When monoclinic MgSn$_3$PbSe$_5$ (Cm) is calculated with r²SCAN (remark: doubtful: the gap is so narrow that the bands may be inverted), the harmonic average of the effective mass of holes over crystal directions is 0.138 m0. When neutral V$_{Bi}$ in tetragonal TmBi$_2$O$_4$Cl (P4/mmm) (32-site supercell) is calculated with r²SCAN, the DOS near E$_F$ (about ±0.4 eV) is 0.391 states/eV per atom, the spin polarisation in the vicinity of the Fermi level is -55.01 %, the net spin magnetization integrated over the cell is 10.96 Bohr magnetons and the maximum atom-resolved spin moment is 2.142 Bohr magnetons. We ran r2SCAN-L on a neutral Te-on-Cd antisite in CdZn2STe2 (C222) (24-atom cell) and found that its computed HOMO-LUMO energy gap ΔE$_{HL}$ is 0.000 eV. We ran rVV10 on a sheet of monoclinic NbTi$_2$SnS$_8$ (C2) (1-layer) and found that its computed E$_{gap}$ is 0.00 eV. When the (11-20) surface of hexagonal ordered BaAgAs$_{0.5}$Sb$_{0.5}$ (P-6m2) (film thickness 7.0 Å) is calculated with PET-MAD-S 1.6+D3(BJ) (machine-learned potential), the specific surface energy is 0.92 J/m2. When Y$_{Ca}$ in orthorhombic Ca$_2$MgCu$_4$Si$_3$ (C222) (1 out of 6) is calculated with HSE, the energy of substitution is -1.03 eV. We ran HSE on the (1 0 0) surface of tetragonal Ni$_2$AuIn$_2$ (P4/mbm) (film thickness 10.3 Å) and found that its electron work function is 4.15 eV. When Fe3CoNi2Ge3 (Amm2) is calculated with r²SCAN, the DOS near E$_F$ (about ±0.4 eV) is 0.641 states/eV per atom, the spin polarisation in the vicinity of the Fermi level is -50.93 % and the maximum atom-resolved spin moment is 2.753 Bohr magnetons. We ran r2SCAN+D3(BJ) on In2AlGaO6 (Cm) and found that its mean atomic volume is 12.2 A^3/atom. When a neutral vanadium-on-Mo antisite in cubic VMoMn$_4$ (F-43m) (24-atom supercell, elemental reference states) is calculated with MACE-MPA-0 (machine-learned potential), the formation energy is -0.09 eV. When a neutral Sr vacancy (site 2 of 2) in Sr3HfAl2O9 (P-3m1) (45-atom cell, from the pure elements) is calculated with HSE (remark: doubtful: it includes the strain energy of another functional's geometry), the formation energy is 10.56 eV. When P$_{As}$ in monoclinic Sc$_3$AsS$_2$ (C2/m) (1 out of 5) is calculated with r²SCAN, the energy of substitution is -0.43 eV.